Computed values

compound & space group & method & result \\
\hline
monoclinic magnesium cadmium oxide (Mg₅CdO₆) & C2/m & DFT-r2SCAN & gap slope with pressure 38.2 meV/GPa; calculated gap slope with log volume -6.16 eV; calculated least direct gap slope with log volume -6.70 eV; hydrostatic bulk modulus 161 GPa \\
cubic strontium copper oxide (SrCu₇O₁₂) & Im3̄ & DFT-r2SCAN & calculated band gap 0.00 eV \\
monoclinic lithium dysprosium yttrium sulfide (Li₂DyYS₄) & P2/m & r²SCAN shifted to the HSE06 gap & refractive index at 589 nm (perpendicular to the bc plane) 2.36; refractive index at 589 nm (along c) 2.47; refractive index at 589 nm (along b) 2.47 \\
CeBiPuO2 & I4mm & DFT-r2SCAN & plasma frequency 3.25 eV; rms Fermi velocity 3.07 ×10⁵ m/s; resistivity times mean free path 22.1 ×10⁻¹⁶ Ω m²; lowest plasma frequency 0.93 eV; highest plasma frequency 3.93 eV; resistivity times mean free path along best axis 16.2 ×10⁻¹⁶ Ω m² \\
tetragonal cesium potassium calcium hydride (CsKCaH₄) & I4mm & r²SCAN shifted to the HSE06 gap & onset of direct absorption at 1 per μm 4.22 eV; calculated onset above band gap 0.00 eV; onset of direct absorption at 10 per μm 4.53 eV; direct absorption at 589 nm 0.00 per μm; efficiency of an ideal solar cell 0.5 μm thick by direct absorption 0.0 % \\
tetragonal Zr-Cu compound Zr₅Cu₃ & P4/mmm & DFT-r2SCAN & magnetisation 0.061 T; spin polarisation at Fermi level -20 % \\
tetragonal CoSe & - & r²SCAN+rVV10 & permittivity at 633 nm (ε1) 0.88; permittivity at 633 nm (ε2) 11 \\
rhombohedral YAgOS & R3̄m & DFT-r2SCAN & hole mass (in the ab plane) 1.1 m_e; hole mass (along c) 6.4 m_e \\
Cs3RbCu2P2 & Pm & r²SCAN+rVV10 & mean Bader basin volume (Cs) 35.8 Å³; mean Bader basin volume (Rb) 28.2 Å³; mean Bader basin volume (Cu) 21.3 Å³; mean Bader basin volume (P) 35.4 Å³ \\
orthorhombic strontium cobalt niobium oxide (Sr₃CoNbO₇) & Aea2 & DFT-HSE06 & calculated least direct gap 2.41 eV \\
orthorhombic Co-Ni compound Co₄Ni & Immm & DFT-r2SCAN & bulk modulus 212 GPa \\
tetragonal Mg-Ag-Au compound MgAg₄Au₄ & I4/mmm & DFT-r2SCAN & absorption of a small sphere in water (400 to 700 nm) 34 μm²/μm³; absorption of a small sphere in water (700 to 1350 nm) 1.2 μm²/μm³ \\
KLiCa2Cl6 & R3 & r²SCAN+rVV10 & electron mass (in the ab plane) 0.46 m_e; electron mass (along c) 0.52 m_e \\
trigonal lanthanum magnesium copper silicide (LaMgCu₂Si₂) & P3̄m1 & DFT-r2SCAN & interband ε2 (0.5 eV) 38; interband ε2 (0.75 eV) 25; interband ε2 (1 eV) 19; interband ε2 (1.25 eV) 18; interband ε2 (1.5 eV) 17; interband ε2 (2 eV) 14 \\
monoclinic cesium protactinium uranium selenide (Cs₃PaU₂Se₆) & C2/m & DFT-HSE06 & calculated band gap 0.00 eV \\
trigonal Pd-Cu-Ag compound Pd₇CuAg₄ & P3̄m1 & DFT-r2SCAN & reflectance (450 nm) 57 %; reflectance (550 nm) 59 %; reflectance (633 nm) 64 %; reflectance (650 nm) 64 % \\